Calculated properties

formula & space group & system & theory & remark & top zone-centre optical mode [cm^-1] \\
\hline
Na4TiP2O9 & Cmme & +1% uniaxial strain along [001] & PET-OMAD-S (machine-learned potential) & without LO-TO splitting & 1144 \\
HfSSe & #11 & - & SevenNet-l3i5+D3(BJ) (machine-learned potential) & without LO-TO splitting & 315 \\
α-SnO & P4/nmm & +3.6% biaxial strain in the (001) plane & PBE+D3(BJ) & without LO-TO splitting & 388 \\
MoSeTe & P-6m2 & -2% biaxial strain in the (0001) plane & rev-vdW-DF2 & without LO-TO splitting & 337 \\